Computed values

gas-phase dissociative ionization e⁻ + MeNHNH2 → CH3NNH2 + H⁺ + 2 e⁻, parent molecule: methylhydrazine / PBE0-D3(BJ)//ωB97X-D3(BJ) / thermochemical reaction threshold ΔE(0 K) 16.77 eV